Computed values

Calculations on the Ga_{In} defect in wolframite InNbO4 (site fraction 1/4) with vdW-DF2 (remark: doubtful: it includes the strain energy of another functional's geometry) yield a substitution energy of 0.0 eV. Calculations on the Mo_{Fe} defect in B2 CoFe (Pm-3m, No. 221) (site fraction 1/16) with r2SCAN meta-GGA yield a substitution energy of 1.4 eV. Calculations on Sn substituting for Si in Sc3SiC (Pm-3m) (1 in 8) with r2SCAN meta-GGA yield a substitution energy of -0.6 eV. With DFT-LDA, we obtain for the Al_{Zn} defect in La2ZnN2 (I4/mmm, No. 139) (site fraction 1/5) (remark: doubtful: it includes the strain energy of another functional's geometry) a substitution energy of -0.8 eV. With r2SCAN+D3(BJ), we obtain for Cl substituting for O in HfZr3O (R-3m) (1 in 7) a substitution energy of 4.4 eV. Calculations on Au substituting for Ag (site 1 of 2) in TiAg3Zn12 (P4/mmm) (1 in 6) with SG4 (remark: doubtful: it includes the strain energy of another functional's geometry) yield a substitution energy of -0.4 eV. With HSE06 hybrid DFT, we obtain for the Br_{F} defect in KFeFCl2 (P4/mmm, No. 123) (site fraction 1/6) (remark: doubtful: it includes the strain energy of another functional's geometry) a substitution energy of 3.1 eV. With HSE06 hybrid DFT, we obtain for In substituting for Sn in MgSnPAs (I212121) (1 in 8) (remark: doubtful: it includes the strain energy of another functional's geometry) a substitution energy of 0.8 eV. With GGA-PBEsol, we obtain for the Cr_{Fe} defect in Fe3Ga (Pm-3n, No. 223) (site fraction 1/24) (remark: doubtful) a substitution energy of 0.3 eV. With GGA-PBEsol, we obtain for Se substituting for S (4-fold site) in TiVS3 (P21/m) (1 in 18) (remark: doubtful: it relaxed to a cell whose proportions differ from the given one's by over 8%) a substitution energy of 0.6 eV. With r2SCAN meta-GGA, we obtain for the In_{Ge} defect in Y2GeMoO8 (I-4, No. 82) (site fraction 1/4) a substitution energy of 3.3 eV. Calculations on the Ge_{S} defect in orthorhombic AgCNS (Pnnm, No. 58) (site fraction 1/8) with GGA-PBEsol yield a substitution energy of 1.9 eV. With GGA-PBEsol, we obtain for Cu substituting for Zn in CaMgYZn (F-43m) (1 in 8) a substitution energy of 0.6 eV. With SevenNet-l3i5 (machine-learned potential), we obtain for the Hf_{Ti} defect in Heusler TiPd2Al (Fm-3m, No. 225) (site fraction 1/8) a substitution energy of -0.3 eV. With TM, we obtain for the As_{Ge} defect (site 2 of 7) in SnGe6 (Imm2, No. 44) (site fraction 1/24) (remark: doubtful: it includes the strain energy of another functional's geometry) a substitution energy of 0.6 eV. Calculations on the Sr_{Ba} defect (site 2 of 2) in Ba2Bi2O7 (Imma, No. 74) (site fraction 1/8) with HSE06 hybrid DFT yield a substitution energy of -0.1 eV. Calculations on Zn substituting for Al in ScW2Al4 (I4/mmm) (1 in 16) with GGA-PBEsol yield a substitution energy of 0.4 eV. Calculations on the Zn_{Ga} defect (site 6 of 7) in Ga7P6As (R3m, No. 160) (site fraction 1/21) with HSE06 hybrid DFT (remark: doubtful: it includes the strain energy of another functional's geometry) yield a substitution energy of 1.2 eV. With DFT-LDA, we obtain for Cd substituting for In (site 2 of 6) in In6Se5S (P3m1) (1 in 18) (remark: doubtful: it includes the strain energy of another functional's geometry) a substitution energy of 0.9 eV. With DFT-LDA, we obtain for the Bi_{Ti} defect (11-fold site) in ω-Ti (site fraction 1/36) (remark: doubtful: it includes the strain energy of another functional's geometry) a substitution energy of 0.2 eV. With GGA-PBEsol, we obtain for Mn substituting for Si in Cu2CdSiS4 (Pmn21) (1 in 4) a substitution energy of 1.1 eV. With PET-OMat-S (machine-learned potential), we obtain for Cu substituting for Co in L12 TaCo3 (Pm-3m) (1 in 24) a substitution energy of 0.4 eV. With r2SCAN meta-GGA, we obtain for the Mo_{V} defect in Heusler VNi2Ga (site fraction 1/8) a substitution energy of 0.9 eV. With r2SCAN+SOC, we obtain for Li substituting for Au in Ti4AuC2As (P-6m2) (1 in 4) a substitution energy of 1.1 eV.